Compound	Space group	System	Functional	Remark	Result
the aqueous cleavage of the Al-P bond of Al(OH)2(H2O)-PH2 (a cluster model of AlP) by HCl	-	3 further explicit waters, etchant at 1 mol/L, its parts already together, a path on which the metal first binds the new group	PBE0-D3(BJ)/SMD//B3LYP-D4	this method missed its lab check; in ωB97M-V/SMD it lies below a neighboring minimum, so is no barrier from that side; includes the metal's uptake of water; the metal may hold too few waters	relative Gibbs energy of TS3 (Al-P scission, 25 °C, separated reactants = 0) -64.8 kJ mol⁻¹
wurtzite gallium mononitride	P6_3mc	(Be_Ga–B_Ga) defect complex, net spin moment: 1 μB for charge 0, 0 μB for charge -1	HISS + one-dimensional multiphonon theory with HSE06 coupling	the pair isn't bound at some charges; from an extrapolated curve; other routes probably dominate; such values missed their lab check badly, and real capture can be far faster	direct MPE hole capture cross section at 300 K (initial charge -1) 9.5e-15 cm²
LiNbO3-type lithium metatantalate	-	point defect Cu_Ta	HSE06 hybrid DFT	a further charge may be stable; the carriers may be the host's own; a charge may not be stable; this method missed its lab check	maximum stable charge state, q_max 4 e
pristine β-Si3N4(0001)	-	surface Si atom (bonded to 3 N, and to C of the adsorbate; 0.2 Å below the adsorbate-free surface's top heavy atom) beside intact adsorbed Ru(EtCp)2, surface concentration Γ = 0.67 nm⁻²	r2SCAN ΔSCF on r2SCAN+rVV10 geometries	its lab check passed, but had no case like this; the surface is metastable, as it has a lower form; partly dissociated, with a bond stretched by over 18%	E_B(Si 2p3/2) (adsorbate-free surface E_vac = 0, calibrated to one experimental line) 106.05 eV; Si 2p3/2 relative binding energy (substrate line set to zero) -0.76 eV; initial-state contribution to the Si 2p3/2 core-level shift relative to the substrate peak -0.58 eV; Si 2p3/2 final-state shift vs. the substrate line -0.18 eV